Computed values

Ta in Im-3m | PW91 | electronic density of states near the Fermi level (within about 0.2 eV) 1.363 states/eV per atom | average electron speed at the Fermi level 5.856 10⁵ m/s | G_Hill 62.33 GPa | Young's modulus (Voigt–Reuss–Hill average) 169.0 GPa | C11 264.5 GPa | C12 161.4 GPa [measured: shear modulus 69.2 GPa (bcc, polycrystal, 298 K), Young's modulus 186 GPa (bulk), C11 260.23 GPa (cubic, single crystal, 298 K), C12 160.98 GPa (bcc, single crystal, 298 K, adiabatic)]
O2PbSn, free-standing 2D crystal | r2SCAN+rVV10 (remark: doubtful) | valence band maximum below the vacuum level 5.30 eV
Ca2Pb3Sn3 in P-4m2, (001) biaxial strain, ε = -0.75% | PET-OMAD-S (machine-learned potential) | strain energy per atom 0.390 meV/atom | average in-plane stress (tensile positive) -0.339 GPa
MnNi6Pt in P4/mmm | vdW-DF-C09 | net magnetization 0.77 Bohr magnetons per atom
Al2BrCl5CsRb in Imm2, using the CsRbTl2BrCl5 cell parameters | HSE06@PBE | computed smallest direct gap 3.446 eV
Bi3GeSbSe7 in P3m1 | optB88-vdW | E_form -0.36 eV/atom
GaS (gallium(II) sulfide), free-standing 2D crystal | GGA-PBE | mean nearest-neighbour distance 2.372 Å | thickness t measured between outermost atomic centres 4.670 Å | lattice parameter a 3.643 Å | average nearest-neighbor distance at the 3-coordinate S site 2.372 Å
CN3NbTa3 in Cm, external pressure of 12 GPa | GGA-PBE | computed band gap 0.00 eV
GeNi3Pd3Si2 in Pm, -1.5% [100] uniaxial strain | GGA-PBEsol | computed band gap 0.00 eV
Co2OSSb2 in Pm, (010) biaxial strain, ε = -0.75% | GGA-PBE | volume per atom 15.9 A^3/atom
InSeTeTl in Ima2, (010) biaxial strain, ε = -1% | GGA-PBEsol | computed band gap 0.22 eV
Al5BN5P in P3m1 | PET-OMAD-S (machine-learned potential) | volume per atom 10.8 A^3/atom
FeSe (ferrous selenide), free-standing 2D crystal, +1.6% in-plane biaxial strain | PET-OMat-S (machine-learned potential) | strain energy per atom 3.281 meV/atom | mean in-plane 2D stress (positive = tensile) 0.906 N/m
Ge2PbSn in Pmm2, [010], [100] shear strain component = +1.5% | MACE-MPA-0 (machine-learned potential) | strain energy per atom 0.165 meV/atom | shear stress component 0.116 GPa
TiPO4 (titanium(III) phosphate) in Cmcm, (010) biaxial strain, ε = +0.5% | GGA-PBEsol | maximum first-shell O–neighbour separation r_max 1.581 Å | perpendicular strain ε_⊥ along the (010) normal -0.439 %
MoReSe4, sheet, +1.6% uniaxial strain in its plane, at right angles to a shortest lattice vector | r²SCAN | electronic density of states near the Fermi level (within about 0.2 eV) 0.470 states/eV per atom